First-principles data

Compound & Symmetry & Theory & Constant-volume specific heat (Cv, 298 K) [J/(g K)] \\
\hline
LiSr2Be(B2O5)(BO3) & P21/c & r2SCAN & 0.655 \\
Ag1 S2 Y1 & P3m1 & r2SCAN & 0.357 \\
As2 Be2 Ca1 & P-3m1 & r2SCAN & 0.514 \\
FeGa2Se4 & P-42m & r2SCAN & 0.322 \\
cubic perovskite CsHgF3 & - & r2SCAN & 0.303 \\
GeP2S6 & R3 & r2SCAN+rVV10 & 0.580 \\
caoxite (CaC2O4·3H2O) & - & r2SCAN+rVV10 & 1.14 \\
Ba5SrO6 & C2/m & r2SCAN & 0.321 \\
Cr1 F4 Na1 & P2_1/c & r2SCAN+U & 0.818 \\
F6 Mo1 Ni1 & R-3 & r2SCAN+U & 0.619 \\
MnGaF5·2H2O & Imma & r2SCAN+U & 0.864 \\
MgHg2CdS4 & I-42m & r2SCAN+rVV10 & 0.275 \\
Cu3 Nb1 S2 Te2 & Cmm2 & r2SCAN & 0.308 \\
B4 O7 V1 & Cmcm & r2SCAN+U & 0.724 \\
O5 V2 & Pnma & r2SCAN+rVV10 & 0.679 \\
As1 Ga1 S3 Se1 & P1 & r2SCAN+rVV10 & 0.420 \\
K2Na(CO3)(HCO3)·2H2O & Pnma & r2SCAN+rVV10 & 0.986 \\
Al2 Cr1 In1 S6 & C2/c & r2SCAN & 0.524 \\
Cl1 Gd1 O4 S1 & P2_1/c & r2SCAN & 0.426 \\
Co2TeO3 & C2/c & r2SCAN+U & 0.419 \\
Br1 N1 Th1 & P4/nmm & r2SCAN+rVV10 & 0.198 \\
Ge1 Se4 Sr2 & Ama2 & r2SCAN+rVV10 & 0.296 \\
Sr4BiPO & I4mm & r2SCAN+rVV10 & 0.272 \\
Ag3 Cs1 Er2 Te5 & Cmcm & r2SCAN+rVV10 & 0.189 \\